Q: What does harmonic transition-state theory on optB88-vdW//rev-vdW-DF2 give for the reaction SiHOH* → SiOH* + H* on Mo(110) (remark: the same calculation in rev-vdW-DF2 missed its lab check on barriers)?
A: The log₁₀ of the forward rate constant kf (s⁻¹) at 200 °C is 12.8, the log₁₀ of the forward rate constant kf (s⁻¹) at 300 °C is 12.8, the log₁₀ of the forward rate constant kf (s⁻¹) at 400 °C is 12.8 and the log10 of the reverse rate constant in s⁻¹ at 300 °C, per site at unit coverages is 9.3.

Task: estimate the harmonic transition-state theory on r2SCAN+rVV10//rev-vdW-DF2 result for the reaction Ru(EtCp)(dmpd)* → Ru(dmpd)* + (EtCp)* on Ru(10-15) (dmpd: 2,4-dimethylpentadienyl) (remark: the same calculation in rev-vdW-DF2 missed its lab check on barriers; DFT didn't follow the whole path; an earlier saddle may be higher).
Answer: log₁₀ of the forward rate constant kf (s⁻¹) at 200 °C 12.9, log₁₀ of the forward rate constant kf (s⁻¹) at 300 °C 12.9, log₁₀ of the forward rate constant kf (s⁻¹) at 400 °C 12.9, log10 of the reverse rate constant in s⁻¹ at 300 °C, per site at unit coverages -4.0 and log10 of the reaction probability per gas-surface collision at 300 °C 0.0

Q: What does harmonic transition-state theory on optB88-vdW//rev-vdW-DF2 give for *RhCl(PF3)2 → *Rh(PF3)2 + *Cl on NH*-precovered Rh(111), 5.7 NH* nm⁻² (A = 1.57 nm²) (remark: the same calculation in rev-vdW-DF2 missed its lab check on clean surfaces' barriers; may be too fast, as any rise to the separated fragments isn't counted)?
A: The log₁₀ of the forward rate constant kf (s⁻¹) at 200 °C is 8.5, the log₁₀ of the forward rate constant kf (s⁻¹) at 300 °C is 9.2, the log₁₀ of the forward rate constant kf (s⁻¹) at 400 °C is 9.8 and the log10 of the reactive sticking probability at 300 °C, assuming no blocking by the layer is 0.0.